DFT results

crystal & space group & system & theory & remark & result \\
\hline
N on O's site in amorphous Ga-Zn oxide (Ga:Zn = 1:1) & - & at an O site originally bonded to Ga at 1.79 Å, Zn at 1.90 Å, Zn at 1.95 Å & HSE & a learned potential made the glass; not checked against measurements, and a related check on crystals missed; the RPA puts such levels lower in energy; one site in one model; includes a lasting rearrangement of the glass & (+/−) thermodynamic transition level below the conduction band edge 1.15 eV \\
amorphous Ti54Si36N10 & - & melt-quenched, atoms at rest & PBEsol + Kubo-Greenwood & the same calculation in r2SCAN missed its lab check on glasses; a learned potential made the glass & residual electrical resistivity 207 μΩ cm \\
α-cristobalite SiO2(101) surface with 4.9 single silanol groups per nm² & - & Cl atom (bonded to V; accepting an H bond from O; one of 3 alike) of intact adsorbed VOCl3, coverage 0.61 per nm² & r2SCAN ΔSCF on r2SCAN+rVV10 geometries & not checked against measurements & Cl 2p3/2 BE shift (reference: Cl attached to V in VOCl3 vapor) -1.28 eV; initial-state contribution to the Cl 2p3/2 core-level shift relative to Cl bonded to V in gas-phase VOCl3 -0.54 eV; final-state effect on the Cl 2p3/2 core-electron binding energy shift from Cl bonded to V in gaseous VOCl3 -0.74 eV \\
(100) 180° domain wall in orthorhombic Pca21 HfO2 & - & with the tetragonal pattern kept and the polar layers in register, strained across the polar axis by -1.5% along a and 0% along b & HSE06 on r2SCAN+rVV10 geometries & not checked against measurements & calculated VBM–CBM gap (of a single domain, on the supercell's k-mesh) 6.11 eV; calculated VBM–CBM gap (with the walls, on the supercell's k-mesh) 5.92 eV; valence band maximum relative to that of a single domain 0.07 eV; conduction band minimum relative to that of a single domain -0.11 eV \\
m-ZrO2(001) on a-SiO2 & - & model's 4 Zr atoms bonded to six O in the monoclinic ZrO2 in a stack & PBEsol on HSE06 geometries & atoms' shifts narrowly missed their lab check; one small model of the interface & mean initial-state Zr 3d binding-energy shift (relative to the mean line inside the monoclinic ZrO2) -0.25 eV; lowest initial-state Zr 3d binding-energy shift (relative to the mean line inside the monoclinic ZrO2) -0.46 eV; highest initial-state Zr 3d binding-energy shift (relative to the mean line inside the monoclinic ZrO2) 0.17 eV \\
adsorbate-free Ru (0001) facet & - & C atom (in CO; bonded to O, and to 3 Ru of the surface) of reacted RuCpEt(CO)2 (split into C8H10ORu (on Ru) and CO (on Ru)), coverage 0.99 per nm² & r2SCAN ΔSCF on r2SCAN+rVV10 geometries & its lab check passed, but had no case like this; other products may be lower & C 1s core-level binding energy relative to EF (calibrated against one experimental peak) 284.93 eV \\
Ru5Si3 & Pbam & r2SCAN structure, axes c < a < b & HSE & - & ρλ along the a axis at constant λ 22.6 ×10⁻¹⁶ Ω m²; ρ₀λ product along b (constant mean free path approximation) 32.6 ×10⁻¹⁶ Ω m²; ρ₀λ product along c (constant mean free path approximation) 10.9 ×10⁻¹⁶ Ω m²; ρ×λ figure of merit (constant mean free path, from the isotropic average of the conductivity tensor) 18.0 ×10⁻¹⁶ Ω m² \\
(0001)-oriented β-Si3N4 with 6.0 NH2 and 6.0 NH surface species per nm² & - & band of the umbrella of CH3 bonded to Si (2 modes per cell) at the reacting site after the step N-H* + SiMe3(NMe2) → N-SiMe2(NMe2)* + CH4, 1.5 nm² cell & GGA-PBEsol & not checked against measurements; the product may have lower forms & surface-normal component of the infrared intensity per cell 13 km/mol \\
amorphous oxide with a metal composition of In:Ga:Zn = 2:1:1 & - & Ga atom (bonded to 4 O; 2.71 Å from the defect) at interstitial H (charge +1; as a hydroxyl; nearest metals Zn at 2.4 Å, In at 2.6 Å, Zn at 2.6 Å, Ga at 2.7 Å and In at 2.8 Å) & HSE06 on r2SCAN geometries & such values missed their lab check; a learned potential made the glass; includes a lasting rearrangement of the glass; the sign means little, as η is near 1 & C_Q(⁷¹Ga) -10.0 MHz \\
amorphous oxide with a metal composition of In:Ga:Zn = 1:1:2 & - & H atom (neighbours Zn at 1.67 Å (which has 3 O), Zn at 1.68 Å (4 O); nearest O at 2.91 and 2.95 Å) at an O vacancy holding one H (charge 0; as H on metal; the missing O was bonded to 1 In and 2 Zn; nearest metals Zn at 1.8 Å, Zn at 2.2 Å, Zn at 2.8 Å, In at 3.0 Å and Zn at 3.3 Å) & LAK on r2SCAN geometries & a learned potential made the glass; it may ionize in a larger cell; this form is never the stable one in HSE06 & atomic s spin population ρs in the PAW sphere 0.008 electrons \\
the gas-phase dissociative electron attachment e⁻ + SiMe2(OEt)2 → SiMe(OEt)2⁻ + CH3 & - & - & ωB97M-V//ωB97X-D3(BJ) & not checked against measurements & thermochemical onset at 0 K 2.88 eV \\
gaseous MoO2(acac)⁻ & - & triplet, anion of: (acetylacetonato)dioxomolybdenum & B2GP-PLYP-D3(BJ)//ωB97X-D3(BJ) & the singlet is spin-contaminated, so the true gap is probably about twice this; a ground state's spin is unsure & singlet–triplet electronic energy gap (ES − ET) 0.03 eV \\
orthorhombic Hf0.5Zr0.5O2(100)/amorphous SiO2 stack & - & O atom (bonded to 2 Si at 1.60 to 1.63 Å with an angle of 139°; 2.0 Å into the amorphous SiO2 from the interface) in a stack & PBEsol ΔSCF on HSE06 geometries & atoms' shifts narrowly missed their lab check; one small model of the interface; the alloy is an ordered stand-in; includes this model's interface dipole & O 1s CLS (ref. mean BE inside o-Hf0.5Zr0.5O2) 1.07 eV; initial-state part of the O 1s shift (relative to the mean line inside the orthorhombic Hf0.5Zr0.5O2) -0.40 eV; final-state (screening) part of the O 1s shift (relative to the mean line inside the orthorhombic Hf0.5Zr0.5O2) 1.47 eV \\
gaseous ZrH & - & - & ωB97M(2)//PBE0-D3(BJ) & spin-orbit coupling is treated only roughly; a ground state's spin is unsure & broken-symmetry (BS) doublet energy referenced to the quartet 12.0 kJ mol⁻¹ \\
the gas-phase reaction MoF6 + Si(CH3)(OSiH3)3 → Mo(CH3)F5 + SiF(OSiH3)3 & - & second reactant: a molecular model of a methyl; surface modeled: a low-k organosilicate & transition-state theory with Eckart tunneling on r2SCAN-D4//ωB97X-D3(BJ) & not checked against measurements & log₁₀ of the rate coefficient in cm³ molecule⁻¹ s⁻¹ at 100 °C in the high-pressure limit -43.5; log₁₀ of the rate coefficient in cm³ molecule⁻¹ s⁻¹ at 200 °C in the high-pressure limit -37.7; log₁₀ of the rate coefficient in cm³ molecule⁻¹ s⁻¹ at 300 °C in the high-pressure limit -33.9; log₁₀ of the rate coefficient in cm³ molecule⁻¹ s⁻¹ at 400 °C in the high-pressure limit -31.2 \\
isolated neutral Ar–Re diatomic system & - & lowest electronic state found, the interaction energy over the bare nuclei's repulsion & scalar-relativistic r2SCAN & not checked against measurements & Coulomb screening function at an internuclear distance of 0.7 Å 0.0215; Coulomb screening function at an internuclear distance of 0.8 Å 0.0149; Coulomb screening function at an internuclear distance of 0.9 Å 0.0104 \\
epsilon-CoSi & - & N substituting for Si & r²SCAN & not checked against measurements & P_min, lowest principal value of the elastic dipole tensor Pij (P > 0 for expansion) 2.3 eV; intermediate eigenvalue of the elastic dipole tensor (positive for lattice expansion) 2.3 eV; elastic dipole tensor, max. principal value (> 0 for expansion) 4.7 eV \\
MoOCl4* dissociation into MoOCl3* and Cl* on the Si-terminated (112) surface of tetragonal MoSi2 with 12.1 preadsorbed O atoms per nm² & - & 1.24 nm² cell & harmonic transition-state theory on rev-vdW-DF2 & this method missed its lab check on clean surfaces' barriers; the surface itself rearranges; an adsorbed state may be short-lived; it may split as it lands; the layer has a lower arrangement that the search missed; may include a further rebuilding of the surface & log10(k1/s⁻¹), forward step, T = 200 °C 9.3; log10(k1/s⁻¹), forward step, T = 300 °C 10.3; log10(k1/s⁻¹), forward step, T = 400 °C 11.0 \\
surface reaction TaNI4(ads) + H(ads) → TaNI3(ads) + HI(ads) on N-terminated ε-TaN(10-11) & - & - & optB88-vdW//rev-vdW-DF2 & this method puts whole depositions too far uphill & energy of reaction with all species adsorbed separately 1.35 eV \\
Si DB with Si_2O backbonding near the SiO2/Si(001) interface & - & 1.2 Å into the Si from interface 1, total charge 0, reaction: Si• + H2 → Si-H + H & r2SCAN+rVV10 & one path at one site in one model; the released atom ends up bonded, not free; the same calculation in HSE06 missed its lab check & forward reaction barrier 0.85 eV; activation energy for the reverse reaction, Ea,r 1.24 eV; energy of reaction (final minus initial state) -0.39 eV \\
diamond cubic Si & Fd-3m & Al on Si's site next to Zn on Si's site, charge 0, spin 1/2, about Cs symmetry, nucleus: Si with 4 Si at 2.35 to 2.36 Å, 2.35 Å from the atom with the most spin, mean of 2 alike & HSE & the cell is far too small for this state & Voronoi spin population of the atom 0.027 electrons; PAW-sphere p spin population of the atom 0.011 electrons; d-orbital spin population in the atom's PAW sphere 0.002 electrons \\
initially bare (0001) surface of α-Al2O3 after O → 2 Cl exchange at 7.3 O sites per nm² & - & reaction O(surface) + 2 HCl(g) → 2 Cl(surface) + H2O(g), 1.37 nm² cell & HSE06//r2SCAN+rVV10 & not checked against measurements; a rebuilt layer, which a real surface needn't reach & mean energy of reaction for building up this coverage from zero -0.35 eV; mean differential reaction energy over the coverage step from 5.1 per nm² to this coverage 0.58 eV \\
amorphous oxide with a metal composition of In:Ga:Zn = 3:1:1 & - & O atom (bonded to 3 In and 1 Zn at 2.06 to 2.36 Å), defect-free, quenched sample 1 & r2SCAN with semicore states & such values missed their lab check; a learned potential made the glass & ¹⁷O quadrupolar coupling constant C_Q 2.07 MHz \\
Hf0.5Zr0.5O2 in the tetragonal P42/nmc structure with Ga replacing 6.25% of the cations, charge-balanced by vacancies on 1.56% of the O sites & - & clamped to the polar phase's (001) plane at -1% biaxial strain, in its own lowest orientation, one quasi-random Hf15Zr15Ga2O63 cell & HSE06 on r2SCAN+rVV10 geometries & not checked against measurements & highest occupied electronic level measured from that of the polar Pca2_1 film, with energies lined up at the anions -0.14 eV; CBM position referenced to the CBM of the polar Pca21 film, using anion alignment 0.44 eV \\
bare rutile TiO2(110) & - & ordered monolayer of the thiol C8H18S (R-SH → RS* + H*, R = octyl, H* on a surface anion) & r2SCAN+rVV10 on rev-vdW-DF2 geometries & not checked against measurements; sensitive to the slab's thickness; a small difference, which magnifies errors; at one density or more, protons moved, so the layer isn't quite the equation's product & differential reaction energy per molecule from 2.61 to 3.49 molecules/nm² (negative = favorable) -1.5 eV \\
gaseous InH2Cl⁺ & - & doublet, cation of: chlorodihydridoindium & ωB97X-D3(BJ) & - & min. In-H distance (centre to ligand) 1.651 Å; maximum In–H distance (central atom to ligand) 2.402 Å; In–Cl interatomic distance 2.207 Å; smallest ∠(Cl–In–H) 90 deg; ∠(Cl–In–H)_max 173 deg; ∠H–In–H 98 deg \\
aqueous cleavage of the Si-C bond of Si(OH)3-CH2SiH3 (a cluster model of SiC or SiCO) by water (helped by ethylenediamine) & - & 3 further explicit waters, etchant at 1 mol/L, associative path & ωB97M-V/C-PCM//B3LYP-D4 & this method missed its lab check; the change with temperature is unreliable & log10 of the Eyring rate constant per bond (s⁻¹) at 80 °C and 1 M etchant -5.8 \\
gaseous CH2F2 & - & name: difluoromethane & ωB97M-V without VV10//ωB97X-D3(BJ) & - & dipole moment μ 1.95 D; electronic contribution to the mean static polarizability 2.65 Å3 \\
ZrO2 & P42/nmc & Ge on Zr's site & HSE & this charge state isn't settled & shortest Ge–O separation, defect charge -2 2.23 Å; germanium displacement from the lattice site in the -2 charge state 0.00 Å \\
ion-pair production in the gas phase (e + MoO2I2 → MoO2I⁺ + I⁻ + e) & - & - & CCSD(T)//ωB97X-D3(BJ) & not checked against measurements; some of this molecule's thresholds have a large triples correction & thermochemical onset at 0 K 8.84 eV \\
gaseous Ti(OEt)3 & - & name: triethoxotitanium & ωB97M-V without VV10//ωB97X-D3(BJ) & - & dipole moment μ 0.70 D \\
bilayer of α-In2Se3-type Ga2S3 (fourfold side up) on α-In2Se3-type Ga2S3 (fourfold side down) in AbBcA BcAaB stacking & - & sites lettered from the bottom, anions in capitals & rev-vdW-DF2 with spin-orbit coupling & not checked against measurements & calculated VBM–CBM gap 1.53 eV \\